We ran HSE on triclinic AgCuZnSiTeSe$_3$ [P1, No. 1] and found that its calculated band gap is 1.74 eV.
We ran MACE-MPA-0+D3(BJ) (machine-learned potential) on monoclinic Sr$_2$Li$_2$HfSe$_5$ (strontium lithium hafnium selenide) [C2/m, No. 12] and found that its mean atomic volume is 23.5 Å³ per atom.
We ran r²SCAN on Hg4SSe2Te [Pmm2] and found that its lattice constant a is 4.392 Å, its unit-cell parameter b is 8.799 Å, its c lattice constant is 6.204 Å, its crystal density is 7.756 g/cc, its average distance from each atom to its closest neighbor is 2.645 Å and its average distance d$_{avg}$ from Hg to the 4 nearest atoms is 2.694 Å.
When orthorhombic BaEuIr$_2$Ge$_6$ (barium europium iridium germanide) [Amm2, No. 38] is calculated with r²SCAN+SOC, the density of states within about 0.2 eV of the Fermi energy is 0.619 states/eV per atom, the maximum atom-resolved spin moment is 6.403 Bohr magnetons and the maximum absolute m$_{orb}$ over all atomic sites is 0.350 Bohr magnetons.
We ran GGA-PBEsol on tetragonal TiVCo$_2$Sb$_2$ (titanium vanadium cobalt antimonide) [P-4m2, No. 115] and found that its total magnetic moment per atom is 0.17 Bohr magnetons per atom.
When monoclinic YHTe$_2$ [P2$_1$/m, No. 11] is calculated with rVV10, the conduction-band effective mass is 0.58 mₑ.
When C54-titanium disilicide (under biaxial strain of -2.4% in the (001) plane) is calculated with HSE, the density of states within about 0.2 eV of the Fermi energy is 0.287 states/eV per atom, the E(ε) − E(0) is 18.25 meV per atom and the mean in-plane stress σ$_∥$ (positive = tensile) is -9.552 GPa.
We ran r²SCAN on LiCuGa2SeS3 [P1] and found that its conduction-band effective mass is 0.23 mₑ.
When MgY2ZrN4 [I-42m] (on the lattice of MgIn2ZrN4) is calculated with PBE0, the calculated E$_g$^dir is 3.982 eV.
We ran r²SCAN+D4 on Ca2CdTe2S [Immm] (on the lattice of Ca2MgTe2S) and found that its calculated E$_g$^dir is 1.947 eV.
We ran DFT-LDA on cubic Ti-Pt-Cu-In compound TiPtCuIn [F-43m, No. 216] and found that its density of states within about 0.2 eV of the Fermi energy is 0.425 states/eV per atom and its mean Fermi speed is 2.922 10⁵ m/s.
We ran HSE on La2Al2Se [R-3m] (remark: without LO-TO splitting) and found that its highest phonon wavenumber at q = 0 (without LO–TO splitting) is 405 1/cm.